Computed values

Within WC, a (010)-oriented surface of CuCdGaS3 [Cm] (d_slab = 7.7 Å) (remark: doubtful: it includes the strain energy of another functional's geometry) is found to have a surface energy of 0.43 J/m2.
A (010)-oriented surface of Zr2CoNi [P21/m] (d_slab = 4.0 Å) was studied in DFT (PBEsol), where its surface energy equals 2.08 J/m2.
A (10-10)-oriented surface of La3MnGa3Ge2 [P-62m] (d_slab = 18.7 Å) was studied in WC (remark: not the ground state; doubtful: it includes the strain energy of another functional's geometry), where its surface energy equals 1.12 J/m2.
A (100)-oriented surface of LaCo2Ga5 [Immm] (d_slab = 9.9 Å) was studied in PET-OMat-S (machine-learned potential), where its surface energy equals 1.10 J/m2.
Within r2SCAN meta-GGA, a (110)-oriented surface of ordered Cs0.8K0.2Au [P4/mmm] (d_slab = 8.8 Å) is found to have a surface energy of 0.20 J/m2.
A (001)-oriented surface of MoGe2O6 [C2/c] (d_slab = 7.9 Å) was studied in SevenNet-l3i5 (machine-learned potential), where its surface energy equals 0.92 J/m2.
Within BEEF-vdW, a (010)-oriented surface of CaPtAl [Pbcm] (d_slab = 7.5 Å) (remark: doubtful: it includes the strain energy of another functional's geometry) is found to have a surface energy of 1.19 J/m2.
A (11-20)-oriented surface of W4Mo3 [R3m] (d_slab = 8.9 Å) was studied in HSE06 hybrid DFT (remark: doubtful: it includes the strain energy of another functional's geometry), where its surface energy equals 3.59 J/m2.
Within PBEsol+SOC, the (101) surface of PrZnSbO [P4/nmm] (3.7 Å film) is found to have a surface energy of 0.64 J/m2.
The (100) surface of La2Cr2CSi2 [I4/mmm] (4.0 Å film) was studied in HSE06 hybrid DFT (remark: doubtful: it includes the strain energy of another functional's geometry), where its surface energy equals 0.88 J/m2.
A (100)-oriented surface of Pd4CuSn [C2/m] (d_slab = 9.0 Å) was studied in HSE06 hybrid DFT (remark: doubtful: it includes the strain energy of another functional's geometry), where its surface energy equals 1.19 J/m2.
A (11-20)-oriented surface of calcium nitride hydride [R-3m] (d_slab = 7.1 Å) was studied in HSE06 hybrid DFT, where its surface energy equals 1.19 J/m2.